When tetragonal Ca$_{2}$TiSnO$_{6}$ in P4/mmm, #123 is calculated with DFT-PBEsol, the ρ is 4.668 g/cm3, the mean nearest-neighbor separation is 2.095 Å, the lattice parameter a is 3.940 Å, the length of lattice vector c is 7.851 Å and the mean Ca-site bond distance (CN = 12) is 2.784 Å.
We ran DFT-PBEsol on half-Heusler HfNiSi (+1.5% biaxial strain in the (001) plane) and found that its ρ is 9.230 g/cm3, its mean nearest-neighbor separation is 2.494 Å, its minimum first-shell coordination distance d$_{min}$ of Hf is 2.494 Å, its longest Hf–neighbour distance in the first coordination sphere is 2.494 Å and its ε$_{zz}$ (z normal to the (001) plane) is -1.010 %.